First-principles data

β-Si₃N₄(101̄0) (NH₂: 4.5 nm⁻², NH: 4.5 nm⁻²), etch step (*N)3Si(NH2) + HF(g) + NH3(g) → (*N)3SiF + NH3(g) + NH3(g) (HF replacing NH2, with NH3 as the proton's relay), supercell cross-section 1.32 nm² by r2SCAN+rVV10 (remark: not checked against measurements; a proton is already shared or passed in the adsorbed state) => co-adsorption energy of the two reactant molecules (negative if bound) -1.46 eV